| formula | space group | functional | result |
|---|---|---|---|
| monoclinic manganese titanium telluride MnTi₂Te₄ | C2/m | r²SCAN | bare plasma frequency ω_pl 1.25 eV; square root of the mean-square Fermi velocity 2.59 ×10⁵ m/s; electrical resistivity times electron MFP 91.9 ×10⁻¹⁶ Ω m²; lowest free-carrier plasma energy 0.99 eV; maximum plasma energy ħω_p 1.39 eV; ρλ along the most favorable axis 75.7 ×10⁻¹⁶ Ω m² |
| rhombohedral Sc-Pt-Cu-Au compound Sc₄Pt₂CuAu | R3̄m | r²SCAN | real part of the dielectric function at 633 nm -4.4; imaginary part of the dielectric function at 633 nm 5.6 |
| trigonal MgSb₄Se₇ | P3̄m1 | r²SCAN | r²SCAN bandgap excluding SOC 0.37 eV |
| rhombohedral SrAl₂O(BO₃)₂ | R32 | r²SCAN | electron mass m* in the basal (ab) plane 0.57 mₑ; electron effective mass m_e* along the c direction 0.50 mₑ |
| RbTmTe4 | P4/nbm | r2SCAN+rVV10 shifted to the HSE06 gap | long-wavelength refractive index 3.05; ε_∞ 9.33; refractive index n (λ = 589 nm) 4.27; zero-frequency electronic birefringence Δn(0) 0.948; birefringence at 589 nm 2.333; direct optical absorption onset E_onset at 1 μm⁻¹ 1.89 eV |
| rhombohedral protactinium molybdenum sulfide PaMo₆S₈ | R3̄ | r2SCAN shifted to the HSE06 gap | n(E ⊥ c) at 589 nm 4.53; n_c(589 nm) 4.85 |
| triclinic C₄H₈CuO₆ | P1̄ | r2SCAN+rVV10 | ⟨V_Bader⟩(Cu) 9.2 Å³; ⟨V_Bader⟩(H) 4.0 Å³; ⟨V_Bader⟩(C) 6.8 Å³; ⟨V_Bader⟩(O) 16.4 Å³ |
| cubic cesium thallium molybdenum bromide Cs₂TlMoBr₆ | Fm3̄m | HSE | computed smallest valence-to-conduction band separation at the same k-point 3.38 eV |
| tetragonal La-Pd-Ga compound LaPdGa₃ | I4̄m2 | r²SCAN | 5d orbital population per La atom (occupied states) 2.1; barycentre of the filled part of the La 5d band referenced to the Fermi energy -2.20 eV; 4f orbital population per La atom (occupied states) 0.1; barycentre of the filled part of the La 4f band referenced to the Fermi energy -1.72 eV; 4d orbital population per Pd atom (occupied states) 9.3; barycentre of the filled part of the Pd 4d band referenced to the Fermi energy -3.08 eV |
| antiperovskite Mn3NiN | Pm-3m | r²SCAN | Mn 3d contribution to N(E_F) in states per eV per Mn atom 0.52; Ni 3d contribution to N(E_F) in states per eV per Ni atom 0.66; N 2p contribution to N(E_F) in states per eV per N atom 0.094 |
| rock-salt erbium bismuthide | - | r2SCAN+rVV10 | small-sphere absorption in water over the 400–700 nm range 11 μm²/μm³; small-sphere absorption in water over the 700–1350 nm range 3.8 μm²/μm³ |
| triclinic C₁₆H₁₄N₂O₄S | P1̄ | r2SCAN+rVV10 | electron density-of-states effective mass 12 mₑ; effective conduction band density of states (300 K) 1.1e+21 cm^-3; ΔE to next CB 0.00 eV; effective mass (holes) 8.2 mₑ; hole DOS mass m_dh 9.4 mₑ; VB effective density of states at 300 K 7.2e+20 cm^-3 |
| trigonal Y-Mg-Al compound YMg₃Al₈ | P3m1 | r²SCAN | real part of the dielectric function at 633 nm -22; imaginary part of the dielectric function at 633 nm 29 |
| tetragonal Mg-Ag-In compound Mg₁₂AgIn₃ | P4/mmm | r²SCAN | first-neighbor distance r(Mg–Ag) 3.03 Å; Mg–Mg nearest-neighbor distance 3.03 Å; first-neighbor distance r(Mg–In) 3.13 Å |
| C17H19ClN2S | Pc | HSE | computed VBM–CBM gap 5.09 eV |
| monoclinic strontium mercury bromide SrHg₂Br₆ | C2/m | r2SCAN+rVV10 shifted to the HSE06 gap | computed optical absorption onset relative to E_g 0.17 eV; direct optical absorption onset E_onset at 10 μm⁻¹ 3.32 eV; 589 nm absorption coefficient due to k-conserving transitions 0.00 per μm; theoretical maximum power conversion efficiency of a 0.5 μm thick solar cell from direct absorption 10.5 % |
| tetragonal Sc-Ir-Ag compound Sc₃Ir₂Ag | P4/mmm | r²SCAN | 3d orbital population per Sc atom (occupied states) 1.9; barycentre of the filled part of the Sc 3d band referenced to the Fermi energy -2.73 eV; 5d orbital population per Ir atom (occupied states) 8.1; barycentre of the filled part of the Ir 5d band referenced to the Fermi energy -3.19 eV; 4d orbital population per Ag atom (occupied states) 9.8; barycentre of the filled part of the Ag 4d band referenced to the Fermi energy -5.33 eV |
| Rb3AcNp2O9 | P-3m1 | r²SCAN | conduction-band effective mass 6.60 mₑ |
| orthorhombic V-Fe-Ni compound V₁₂Fe₃Ni | Pmmm | r²SCAN | incompressibility 177 GPa |
| cubic Hf-Co-Rh-Zn compound HfCoRhZn | F4̄3m | r²SCAN | abs(m_spin) on Co (SOC) 1.07 Bohr magnetons |
| tetragonal La-Zn-Ga compound La₅Zn₄Ga | P4/mmm | r²SCAN | first-neighbor distance r(La–Zn) 3.24 Å; first-neighbor distance r(La–Ga) 3.26 Å |
| U2PtAl3 | P63/mmc | r²SCAN | heat of formation -0.60 eV per atom |
| Cs5TlPb8 | R-3m | r²SCAN | convex hull distance ΔE_hull 14 meV per atom; cohesion energy 2.32 eV per atom; ρ_calc 6.67 g/cm^3; formation energy with SOC -0.362 eV per atom |
| monoclinic Cu₂(SeH)Se | C2/m | r2SCAN+rVV10 | computed VBM–CBM gap 0.00 eV |
| NiP2 | Pnnm | r²SCAN | mean imaginary dielectric constant ε₂ due to interband transitions at wavelengths of 800 to 2500 nm 11 |
| monoclinic Ni-Al compound NiAl₄ | C2/c | r²SCAN | average Bader charge of Ni -3.71 e; average Bader charge of Al 0.93 e |
| monoclinic Rb₂H₂Te | C2/c | r2SCAN+rVV10 | 4p orbital population per Rb atom (occupied states) 6.0; VBM-referenced center of mass of the occupied Rb 4p partial DOS -10.92 eV; 1s orbital population per H atom (occupied states) 1.0; VBM-referenced center of mass of the occupied H 1s partial DOS -7.03 eV; 5s orbital population per Te atom (occupied states) 1.8; VBM-referenced center of mass of the occupied Te 5s partial DOS -8.61 eV |
| hexagonal lanthanum bromide | - | r2SCAN+rVV10 | 5d orbital population per La atom (occupied states) 1.6; 4f orbital population per La atom (occupied states) 0.2; VBM-referenced center of mass of the occupied La 4f partial DOS -1.19 eV; 4p orbital population per Br atom (occupied states) 5.4; VBM-referenced center of mass of the occupied Br 4p partial DOS -1.56 eV |
| monoclinic potassium mercury titanium oxide K₂HgTiO₄ | C2 | r²SCAN | r²SCAN bandgap excluding SOC 2.87 eV |
| tetragonal Sr-Y-Pt-Ga compound Sr₂YPt₄Ga₃ | P4̄m2 | r²SCAN | computed band gap including spin-orbit coupling 0.00 eV |
| double perovskite NaLa₂IrO₆ | - | r²SCAN | incompressibility 114 GPa |
| SrLaPd2P2 | P-3m1 | r²SCAN | ⟨V_Bader⟩(Sr) 18.4 Å³; ⟨V_Bader⟩(La) 20.7 Å³; ⟨V_Bader⟩(Pd) 21.9 Å³; ⟨V_Bader⟩(P) 23.3 Å³ |